Calculated properties

3C-SiC in F-43m, Mo on Si's site, 3C polytype, charge 0, spin 1, about Td symmetry, nucleus: C with 4 Si at 1.88 to 1.89 Å, 4.78 Å from the atom with the most spin, mean of 12 alike
functional: HSE
isotropic ¹³C hyperfine coupling constant: 1.85 MHz
dipolar ¹³C hyperfine coupling constant T (A∥ = a<sub>iso</sub> + 2T): 0.24 MHz
Voronoi spin population of the atom: 0.003 electrons
atomic s spin population ρ<sub>s</sub> (PAW sphere): 0.001 electrons
PAW-sphere p spin population of the atom: 0.001 electrons

cubic diamond (carbon), substitutional W, charge +1, spin 1/2, about D2d symmetry, nucleus: C with 4 C at 1.54 to 1.56 Å, 2.96 Å from the atom with the most spin, mean of 8 alike
functional: PBEsol on HSE06 geometries
isotropic ¹³C hyperfine coupling constant: 1.43 MHz
dipolar ¹³C hyperfine coupling constant T (A∥ = a<sub>iso</sub> + 2T): 0.70 MHz
Voronoi spin population of the atom: 0.004 electrons